{"formula": "cyclo[CH(SiCl)CHCHCHCH] in the adsorbed state on the (210) facet of HfSi terminated by silicon (Miller indices for b < c < a)", "xc": "r²SCAN+rVV10//rev-vdW-DF2", "remark": "the same calculation in rev-vdW-DF2 missed its lab check", "formation energy referenced to gas-phase HCl, SiH4, CH4 and H2 [eV]": 4.06}
{"formula": "SiH3 on IrSi(011) (axes b < a < c), Si termination, precovered with 8.9 Cl per nm²", "case": "A = 1.57 nm²", "xc": "r²SCAN+rVV10//rev-vdW-DF2", "remark": "the same calculation in rev-vdW-DF2 missed its lab check on clean surfaces", "ΔEf [SiH4(g)/H2(g) reference] [eV]": -1.46}
{"formula": "CHCHCCO adsorbed on Rh(100)", "xc": "RPBE//rev-vdW-DF2", "remark": "the same calculation in rev-vdW-DF2 missed its lab check", "ΔEf (vs. CH4(g), H2O(g), H2(g)) [eV]": 5.74}
{"formula": "SiH2I adsorbed on Si-terminated tetragonal WSi2(112) precovered with 4.8 CH3 per nm²", "case": "1.24 nm² cell", "xc": "rev-vdW-DF2", "remark": "this method missed its lab check on clean surfaces; the surface itself rearranges", "ΔEf (vs. SiH4(g), HI(g), H2(g)) [eV]": -1.18}
{"formula": "SiHI2 on Si-terminated C54 TiSi2(111) with preadsorbed CH3CH(CH3)O (4.4 nm⁻²)", "case": "A = 1.36 nm²", "xc": "rev-vdW-DF2", "remark": "this method missed its lab check on clean surfaces; the surface itself rearranges; the layer rearranges into a higher form than its reference, and a lower one may exist; the layer has a lower arrangement that the search missed; the search may have missed a lower arrangement of the layer", "ΔEf (vs. HI(g), SiH4(g), H2(g)) [eV]": -0.63, "adsorption energy difference from the bare surface (positive if weaker) [eV]": 1.85}
{"formula": "atomic Co adsorbed on Co/Si-terminated CoSi(100) precovered with 12.8 Si per nm²", "case": "A = 1.17 nm²", "xc": "rev-vdW-DF2", "remark": "this method missed its lab check on clean surfaces; the surface itself rearranges", "ΔEf (reference: Co(s)) [eV]": -0.21, "adsorption energy difference from the bare surface (positive if weaker) [eV]": -1.33}
{"formula": "interstitial H near the Si3N4/Si(111) interface", "case": "0.6 Å deep into amorphous Si3N4 (interface 1), Q = +1 bonded to 1 N, Q = -1 bonded to 1 Si, Fermi level at the Si valence band maximum, with respect to H2 molecules", "xc": "HISS", "remark": "one site in one model; not checked against measurements", "E_f (q = +1) [eV]": -0.62, "E_f (q = -1) [eV]": 2.09}
{"formula": "fluorine substituting for oxygen in amorphous InGaZnO4", "case": "O site originally coordinated by Ga (1.83 Å) and two Zn (1.93, 1.96 Å), EF at the CBM, referenced to ½F2 and ½O2", "xc": "HISS", "remark": "a learned potential made the glass; not checked against measurements; one site in one model; includes a lasting rearrangement of the glass", "E_f (q = +1) [eV]": -1.06}
{"formula": "vacant O site near the boundary between non-crystalline La2O3 and non-crystalline SiO2", "case": "at a depth of 1.6 Å in amorphous SiO2 from interface 1, 2-fold coordinated by Si, EF = E_VBM of a-La2O3, relative to molecular O2", "xc": "HSE06 hybrid DFT", "remark": "one site in one model; not checked against measurements", "E_f (q = 0) [eV]": 5.51}
{"formula": "CH3NCCH adsorbed on Al/Cu-terminated θ-CuAl2(101)", "xc": "RPBE//rev-vdW-DF2", "remark": "the same calculation in rev-vdW-DF2 missed its lab check", "ΔEf (vs. CH4(g), NH3(g), H2(g)) [eV]": 5.18}
{"formula": "O_i near the a-HfO2/a-In3GaZn2O8 interface", "case": "4.3 Å into the amorphous In3GaZn2O8 from interface 2, bonded to 1 In + 2 O at charge +2, bonded to 3 In + 1 Zn at charge -2, Fermi level at the VBM of amorphous In3GaZn2O8, against O2 molecules", "xc": "HISS", "remark": "one site in one model; not converged with the cell's size; its depth differs with its charge; not checked against measurements", "E_f (q = +2) [eV]": -1.19}
{"formula": "Si-terminated TaSi2(10-12) with 7.9 Si per nm² preadsorbed plus adsorbed atomic N", "case": "A = 1.53 nm²", "xc": "rev-vdW-DF2", "remark": "this method missed its lab check on clean surfaces; the surface itself rearranges", "ΔEf [NH3(g)/H2(g) reference] [eV]": -0.17, "adsorption energy difference from the bare surface (positive if weaker) [eV]": 0.37}
{"formula": "AlH(CH3) adsorbed on Al-terminated Al3Ti(110) precovered with 10.0 Cl per nm²", "case": "1.4 nm² cell", "xc": "rev-vdW-DF2", "remark": "this method missed its lab check on clean surfaces; the surface itself rearranges; the layer rearranges into a lower form than its reference; an adsorbed state may be short-lived; may include a further rebuilding of the surface", "E_f relative to Al(s) and CH4(g) [eV]": 0.18}
{"formula": "interstitial H near the Si2N2O/Si(001) interface", "case": "4.5 Å into the amorphous Si2N2O from interface 2, bonded to 1 N at charge +1, bonded to 1 N at charge -1, Fermi level at the VBM of Si, against H2 molecules", "xc": "HISS", "remark": "one site in one model; its depth differs with its charge; not checked against measurements", "E_f (q = +1) [eV]": -1.57}
{"formula": "ZrBr2 adsorbed on Al-terminated D023-ZrAl3(110)", "xc": "RPBE//rev-vdW-DF2", "remark": "the same calculation in rev-vdW-DF2 missed its lab check", "formation energy referenced to solid Zr and gas-phase HBr and H2 [eV]": -3.68}
{"formula": "O vacancy near the interface of an amorphous SiO2 layer on a MoS2 monolayer", "case": "molecular O2 reference state, Fermi level at Ev of the MoS2 monolayer, site bonded to 2 Si lying 5.5 Å into amorphous SiO2 from interface 2", "xc": "HSE06+D3(BJ)", "remark": "one site in one model; not checked against measurements", "E_f (q = +1) [eV]": 7.03, "E_f (q = 0) [eV]": 5.25}
{"formula": "NH2 adsorbed on the MeCp-precovered Ru(0001) surface (1.9 MeCp/nm²)", "case": "A = 1.59 nm²", "xc": "rev-vdW-DF2", "remark": "this method missed its lab check on clean surfaces", "ΔEf [NH3(g)/H2(g) reference] [eV]": -0.56}
{"formula": "interstitial O at the interface between SiO2 and Si0.5Ge0.5(001) strained to the Si lattice", "case": "7.0 Å into the Si0.5Ge0.5 from interface 2, bonded to 2 Si at charge 0, Fermi level at the VBM of Si0.5Ge0.5, against O2 molecules", "xc": "HSE06 hybrid DFT", "remark": "one site in one model; not converged with the cell's size; not checked against measurements", "E_f (q = 0) [eV]": -2.86}
{"formula": "interstitial Si near the interface of HfO2/SiO2 on Si(001)", "case": "0.4 Å into the amorphous SiO2 from interface 2, the first interface of SiO2 with HfO2, bonded to 3 O + 1 Si at charge +2, bonded to 3 O + 1 Si at charge 0, Fermi level at the VBM of Si, against Si", "xc": "r2SCAN meta-GGA", "remark": "one site in one model; includes a wider rearrangement of the stack; not converged with the cell's size; not checked against measurements", "E_f (q = +2) [eV]": 0.25}
{"formula": "Al(C2H5)2Cp adsorbed on Al-terminated NiAl(100)", "xc": "rev-vdW-DF2", "remark": "this method missed its lab check; an adsorbate's ring lies on the surface, and has nearly left its metal", "formation energy (against Al(C2H5)2Cp(g)) [eV]": -2.90, "formation energy referenced to solid Al and gas-phase CH4 and H2 [eV]": 5.73}
{"formula": "AlH(EtCp) adsorbed on Al/Ru-terminated RuAl(110)", "xc": "rev-vdW-DF2", "remark": "this method missed its lab check; an adsorbate's ring lies on the surface, and has nearly left its metal; some starts fell apart, so it may be short-lived", "formation energy referenced to solid Al and gas-phase CH4 and H2 [eV]": 3.99}
{"formula": "H interstitial in amorphous In-Y-O (In:Y = 5:1)", "case": "mean over sites, Fermi level at the conduction band minimum, against ½H2", "xc": "r2SCAN meta-GGA", "remark": "a learned potential made the glass; not checked against measurements; some of its traps are shallow in r2SCAN, and may ionise in a larger cell", "E_f (q = -1) [eV]": 0.79}
{"formula": "CF3C(O)CHC(CF2)OH adsorbed on the Al/Cu-terminated (001) surface of η2-CuAl, indexed with b < c < a", "xc": "optB88-vdW//rev-vdW-DF2", "remark": "the same calculation in rev-vdW-DF2 missed its lab check; some starts fell apart, so it may be short-lived", "formation energy referenced to gas-phase H2O, CH4, HF and H2 [eV]": 6.83}
{"formula": "near-interface oxygen interstitial in SiO2/4H-SiC(11-20)", "case": "1.0 Å from interface 2 on the a-SiO2 side, q = +2: 2 Si neighbours, q = -2: 2 Si neighbours, EF = E_VBM(4H-SiC), O2 molecule as reference", "xc": "HISS", "remark": "one site in one model; includes a wider rearrangement of the stack; the defect moves or rebonds away from this site; its depth differs with its charge; not checked against measurements", "E_f (q = +2) [eV]": -5.55, "E_f (q = +1) [eV]": -3.30}
{"formula": "cyclo[C(CH)CCCHCH] adsorbed on Al-terminated Ni2Al3(10-11)", "xc": "RPBE//rev-vdW-DF2", "remark": "the same calculation in rev-vdW-DF2 missed its lab check", "ΔEf [CH4(g)/H2(g) reference] [eV]": 8.22}
{"formula": "COOH adsorbed on (CH3)3CN-precovered Mo(321) with 3.0 (CH3)3CN per nm²", "case": "A = 1.67 nm²", "xc": "r²SCAN+rVV10//rev-vdW-DF2", "remark": "the same calculation in rev-vdW-DF2 missed its lab check on clean surfaces; the layer rearranges into a lower form than its reference; the search may have missed a lower arrangement of the layer", "ΔEf (vs. H2O(g), CH4(g), H2(g)) [eV]": 0.74}
{"formula": "Ga-on-Si substitution near the SiO2/polar Al0.25Ga0.75N interfaces", "case": "5.8 Å into the amorphous SiO2 from interface 2, the N face, (000-1), of Al0.25Ga0.75N against SiO2, at a site bonded to 4 O, Fermi level at the VBM of Al0.25Ga0.75N, against α-Ga and Si", "xc": "HSE06 hybrid DFT", "remark": "one site in one model; includes a wider rearrangement of the stack; not converged with the cell's size; a hybrid's energy for a metal is a doubtful reference; not checked against measurements", "E_f (q = +2) [eV]": 4.12}
{"formula": "vacant N site near the boundary between non-crystalline Al2O3 and non-crystalline Si3N4", "case": "d = 3.1 Å into a-Si3N4 from interface 2, 3 Si nearest neighbors, EF − EV(a-Si3N4) = 0, N2-molecule chemical potential", "xc": "HSE06 hybrid DFT", "remark": "one site in one model; not checked against measurements", "E_f (q = +3) [eV]": 0.60, "E_f (q = 0) [eV]": 4.14, "E_f (q = -1) [eV]": 6.41}
{"formula": "O vacancy close to the GaN(0001)/HfO2 interface", "case": "3.5 Å from the N-face GaN (000-1) interface (interface 2) into the amorphous HfO2, bonded to 4 Hf, EF at the GaN VBM, O2-molecule reservoir", "xc": "HISS", "remark": "one site in one model; includes a wider rearrangement of the stack; a nearby site is lower; a lower state of another sort isn't counted; not converged with the cell's size; a lower structure may be missing; not checked against measurements", "E_f (q = +2) [eV]": -2.44}
{"formula": "V_Al near the interface of coherently strained Al0.25Ga0.75N on GaN(0001)", "case": "6.1 Å into the Al0.25Ga0.75N from interface 2, the N face, (000-1), of GaN against Al0.25Ga0.75N, at a site bonded to 4 N, Fermi level at the VBM of GaN, against fcc Al", "xc": "r2SCAN meta-GGA", "remark": "one site in one model; not checked against measurements", "E_f (q = 0) [eV]": 9.37, "E_f (q = -1) [eV]": 10.27, "E_f (q = -2) [eV]": 11.57}
{"formula": "interstitial Cl in amorphous In-Ga-Zn oxide (In:Ga:Zn = 2:3:1)", "case": "at a site where it rests at charge -1 as a chloride ion, with Cl bonded to Zn at 2.40 Å, In at 2.50 Å, Fermi level at the conduction band minimum, against ½Cl2", "xc": "HSE06 hybrid DFT", "remark": "a learned potential made the glass; not checked against measurements; one site in one model; includes a lasting rearrangement of the glass", "E_f (q = -1) [eV]": -1.91}
{"formula": "oxygen interstitial (O_i) in the vicinity of the monolayer WS2/a-HfO2 interface", "case": "0.3 Å into the monolayer WS2 from interface 1, bonded to 3 Hf at charge +1, bonded to 3 Hf at charge -2, Fermi level at the VBM of monolayer WS2, against O2 molecules", "xc": "HSE06+D3(BJ)", "remark": "one site in one model; its depth differs with its charge; not checked against measurements", "E_f (q = -1) [eV]": 1.78, "E_f (q = -2) [eV]": 2.02}